DFT results

CoSi2 [Fm-3m], suspended 0.85 nm diameter [100]-oriented nanowire, 24 atoms per unit cell, composition Co8Si16; RPBE on rescaled r2SCAN geometries (remark: not checked against measurements); excess energy with respect to bulk at 0 K 0.670 eV atom⁻¹; excess energy per unit nominal surface area at 0 K 1.77 J/m2
bare α-Al2O3(0001), C atom (bonded to H and 2 C, and to Al of the surface) of intact adsorbed ZrCp(NMe2)3, coverage 0.73 per nm²; r2SCAN ΔSCF on r2SCAN+rVV10 geometries (remark: its lab check passed, but had no case like this; partly dissociated, with a bond stretched by over 18%; at best metastable, as a reacted form is lower); C 1s BE (vs. E_vac of the adsorbate-free surface, one-point calibration to experiment) 289.33 eV
the reaction CH2C* → CH2* + C* on Si-terminated tetragonal WSi2(112); r2SCAN+rVV10//rev-vdW-DF2 (remark: not checked against measurements; the surface itself rearranges); ΔE_r (each adsorbed species calculated separately) 0.59 eV
a-InGaZnO4 (low density, 5.53 g/cc), O atom (bonded to 3 Ga; 3.31 Å from the defect) at an O vacancy holding two H (charge 0; as two H on metals; the missing O was bonded to 1 Ga and 2 Zn; nearest metals Zn at 1.7 Å, Ga at 2.2 Å, Zn at 2.6 Å, Zn at 3.3 Å and Ga at 3.7 Å); LAK on r2SCAN geometries (remark: such values missed their lab check; a learned potential made the glass; includes a lasting rearrangement of the glass); ¹⁷O quadrupole coupling C_Q (eQV_zz/h) 4.54 MHz
a free-standing (001) film of 5 cation layers cut from non-polar orthorhombic (Pbcn) ZrO2, indexed on a 5.0 × 5.6 × 5.2 Å cell, bare; HSE06 on r2SCAN+rVV10 geometries (remark: not checked against measurements; the Pbcn crystal isn't quite a minimum; the k-mesh can miss a band edge); electron affinity (EA) from the bulk conduction band minimum, higher-vacuum-level face 2.72 eV; depth of the bulk conduction band minimum below vacuum on the lower-vacuum-level side 1.49 eV
5-layer WSe2 with AbA CaC AcA CaC AbA stacking, stacking listed bottom to top, anions in uppercase; LDA (remark: not checked against measurements); ⟨φ⟩_2 − ⟨φ⟩_1 (layer averages of the electrostatic potential at the atoms, numbered from the lowest layer) 76.6 mV; ⟨φ⟩_3 − ⟨φ⟩_2 (layer averages of the electrostatic potential at the atoms, numbered from the lowest layer) 1.0 mV; ⟨φ⟩_4 − ⟨φ⟩_3 (layer averages of the electrostatic potential at the atoms, numbered from the lowest layer) -1.0 mV; ⟨φ⟩_5 − ⟨φ⟩_4 (layer averages of the electrostatic potential at the atoms, numbered from the lowest layer) -76.6 mV
fully lithiated graphite (LiC6), r2SCAN-relaxed structure; HSE06; ⟨v_F⟩ 9.96 ×10⁵ m/s
sinoite (Si2ON2), Si-site vanadium; G0W0@r2SCAN + r2SCAN relaxation energies (remark: less sure for a partly filled d or f shell; the host's gap may be too narrow; not converged with the cell's size; not checked against measurements); E(1+/0) - E_VBM 2.40 eV
bare NiSi(010) surface, indexed in Pnma with b as the shortest axis, reaction Ru(tmm)(CO)3 → Ru(tmm)(CO)2* + CO* (with further changes of bonds; Ru(tmm)(CO)3 = tricarbonyl(trimethylenemethane)ruthenium), 10 Pa gas pressure, 1.13 nm² cell; transition-state theory on optB88-vdW//r2SCAN+rVV10 (remark: r2SCAN+rVV10 missed its lab check on sticking probabilities; a lower, reacted state exists; the adsorbed molecule has a nearly broken bond; the slab has a lower form); E_a(from adsorbed state, 250 °C) in the Arrhenius rate law 0.43 eV; common logarithm of the forward reaction rate coefficient (per second, from the adsorbed state) at 250 °C 8.7; log10 of the gross forward rate per site in s⁻¹ at 250 °C, not corrected for the reverse reaction 4.2
gaseous Si(OH)(OMe)2⁺, singlet, cation of: hydroxodimethoxosilicon; ωB97X-D3(BJ); stockholder (Hirshfeld) charge on Si 0.86 e; Hirshfeld charge on the hydroxyl group 0.01 e; Hirshfeld partial charge of each methoxide ligand 0.07 e
methyl-terminated amorphous SiO2 with residual OH (2.8 Si-CH3 and 1.4 OH per nm²), a model of SiOCH, reaction PH2(tBu) → C4H10P* + H* (by P-H scission, with the H going to the surface's O, opening one of the surface's Si-O bonds; PH2(tBu) = (tert-butyl)phosphine), 10 Pa gas pressure, 1.45 nm² cell; transition-state theory on HSE06-D3(BJ)//r2SCAN+rVV10 (remark: r2SCAN+rVV10 missed its lab check on sticking probabilities; one patch of a glass that a learned potential made; the slab may have a lower form; with estimated vibrations); common logarithm of the forward reaction rate coefficient (per second, from the adsorbed state) at 250 °C -17.7
GaN(0001) with NH2 and NH3 coadsorbed in a 3:1 ratio and occupying all top-layer Ga sites, band of the torsion of NH2 bonded to Ga (the 3rd highest in wavenumber of 4 such; 3 modes per cell), simulation cell of 1.0 nm²; GGA-PBEsol (remark: not checked against measurements; the slab has an unscreened polarization field); infrared band strength per cell for out-of-plane polarisation 1.0 km/mol
Rh [Fm-3m], one bromine atom captured by a single vacancy, Br at a site neighboring 12 Rh; RPBE on rescaled r2SCAN geometries (remark: not checked against measurements; the small cell strains the interstitial, raising its energy); binding energy of interstitial bromine to the vacancy excluding ZPE (positive for attraction) 5.45 eV; Br–vacancy binding energy (relative to interstitial Br, positive for attraction, with r2SCAN ZPE correction) 5.49 eV
gas-phase dissociative electron attachment e⁻ + InMe2(NSi2H6) → InMe(NSi2H6)⁻ + CH3; B2GP-PLYP-D3(BJ)//ωB97X-D3(BJ) (remark: not checked against measurements); E_th (thermochemical, 0 K) 0.52 eV
otherwise H-passivated (110) surface of Si, band of the Ge-H stretch of GeH bonded to three Si (one mode per cell) at the reacting site before the step Cl* + H* → HCl(g) (at two bonded surface atoms (Si-Cl and Ge-H)), simulation cell of 1.3 nm²; rev-vdW-DF2; band position (harmonic approximation) 1983 1/cm
amorphous-phase HfSiO4, one Ne atom, one amorphous cell, at its Hf3Si2O5 ring bottleneck, nearest atom 2.01 Å from the center in the gas-free matrix, minimum penetrant–matrix distance Ne–O 2.39 Å; r2SCAN on r2SCAN+rVV10 geometries (remark: not checked against measurements; a learned potential made the glass); permeation activation energy E_P (maximum along the most favorable pathway through the glass, measured from the free gas) 0.90 eV; migration energy E_m (deepest site to the peak of the lowest-barrier path across the glass) 0.93 eV